Simulation summary

With r2SCAN+rVV10, we obtain for the reaction O-H* + Sb(NMe2)3 → O-Sb(NMe2)2* + HNMe2 (first ligand exchange) on hydroxylated α-Al2O3(0001) with 15.3 bridging OH/nm² (periodic surface cell, 1.37 nm²) a r(Sb-O), bond formed, in the product geometry of 1.96 angstrom.